Calculated properties

DFT (LDA) gives Zn₄HgTe₅ (R3m, #160) a volume of 28.6 Å³ per atom.

HSE06@PBE gives Ga₄TeSe₃ (P6₃mc, #186) (+1% [1-100] uniaxial strain) a theoretical smallest direct gap of 0.987 eV.

DD-r²SCANH predicts that CuC₆F₅ (Cmcm, #63) has a theoretical smallest direct gap of 5.803 eV.

PBEsol+DMFT gives RhCo2Ni8 (C2/m) (-2.4% biaxial strain in the (010) plane) a theoretical band gap of 0.00 eV.

DFT-HSE06 predicts that AlAg₂AuSc₄ (R-3m, #166) (lattice fixed to that of Sc₄AuAg₂In) has a density of states within about 0.2 eV of the Fermi level of 0.571 states/eV per atom, a shear modulus (Hill average) of 37.72 GPa, a Young's modulus (Hill average) of 97.48 GPa, an elastic constant C11 of 138.4 GPa, an elastic constant C12 of 55.28 GPa and an elastic constant C13 of 39.68 GPa.

PET-OMat-S (machine-learned potential) predicts that In₄NP₂As (I-42m, #121) has a formation energy of -0.09 eV per atom.

DFT-PBEsol gives Sn₂InPd₃Sb₆ (R-3, #148) a density of states within about 0.4 eV of the Fermi level of 0.514 states/eV per atom.

PET-OMat-S (machine-learned potential) predicts that NiBa₃O₄ (R-3c, #167) (+1% isotropic strain within the (0001) plane) has an energy relative to the unstrained cell of 1.594 meV/atom and a mean in-plane stress, positive in tension of 1.309 GPa.

DFT-HSE06 gives W₅NbTa₄ (P4/mmm, #123) a formation energy of -0.09 eV per atom.

DFT-r2SCAN predicts that PtZrSi (Pnma, #62) (+3.6% [100] uniaxial strain, lateral dimensions fixed) has a mean distance to the nearest neighbour of 2.590 Å, a shortest distance from Pt to its first shell of neighbours of 2.483 Å and a longest distance from Pt to its first shell of neighbours of 2.666 Å.

RPA@r²SCAN predicts that AlCu₂Au (F-43m, #216) has a formation energy of -0.21 eV per atom.

PET-MAD-S 1.6 (machine-learned potential) gives MgSrSi (Pnma, #62) (-2% [100] uniaxial strain) an energy relative to the unstrained cell of 2.956 meV/atom and a uniaxial stress, positive in tension of -1.852 GPa.

DFT-r2SCAN gives RuMoV₆ (P4/mmm, #123) a formation energy of -0.21 eV per atom.

DFT-PBEsol predicts that Pd₃Ni₄Co (Cmmm, #65) has a magnetic moment of 0.68 μB per atom.

DFT-PBEsol predicts that Al₂CuNi (P4/mmm, #123) has a bulk modulus of 152 GPa.

r²SCAN+D3(BJ) predicts that Zr₃Bi₄O₁₂ (I4/mmm, #139) has a formation energy of -2.34 eV per atom.